Computed values

- SnZnSSe in P3m1, sheet, 1 layer: r²SCAN+rVV10 hole mass (harmonic mean over directions) 2.000 m_e
- TaNb2MoCo12 in I4mm, No. 107: r²SCAN+rVV10 density of states within about 0.4 eV of the Fermi level 0.789 states/eV per atom
- ordered In0.125Ga0.375Al0.5N in P3m1, No. 156, Zn substitutional on Al (site 4 of 4), 1 in every 12 substituted: DFT-r2SCAN (remark: doubtful) net spin moment of the cell 0.280 μB, largest spin moment on one atom 0.038 μB
- Pd5AgSi in P4/mmm, No. 123, Pt substitutional on Pd (12-fold site), 1 in every 20 substituted: DFT-r2SCAN lattice constant a 3.957 Å, lattice constant c 6.886 Å, mean distance from the doped site to its 12 nearest neighbours 2.828 Å, change in volume per atom 0.062 %
- Ge2SiC in Pm, neutral C interstitial, 24-atom cell, from the pure elements: DFT (LDA) (remark: doubtful: it includes the strain energy of another functional's geometry) formation energy 2.57 eV
- Ti2CoNi in Amm2, No. 38: DFT-r2SCAN (remark: doubtful: the cell and its end members may not have kept one structure) energy of mixing from TiCo and TiNi in the Cmcm structure 15.96 meV/atom
- FePt3Cu2 in Cmmm, No. 65: DFT-HSE06 density of states within about 0.4 eV of the Fermi level 0.309 states/eV per atom, spin polarisation near the Fermi level -20.80 %, largest spin moment on one atom 3.731 μB
- Mn2Co3Si in Cmmm, No. 65, (010) surface plane, 6.0 Å thick film: DFT-PBEsol magnetic moment 1.41 μB per atom
- BaTiNiAs2, (100) film, roughly 12 Å in thickness, outermost Ti sites occupied by Zr: DFT-r2SCAN magnetic moment 0.10 μB per atom
- TiAu, (100) film, about 14 Å thick: DFT-r2SCAN magnetic moment 0.62 μB per atom
- Na5CuO2S in P4/mmm, No. 123, Mg substitutional on Cu, 1 in every 4 substituted: WC net spin moment of the cell 0.926 μB, largest spin moment on one atom 0.271 μB
- CaY2Zn2 in P4/mbm, No. 127, (101) surface plane, 11.8 Å thick film: HISS density of states within about 0.2 eV of the Fermi level 0.809 states/eV per atom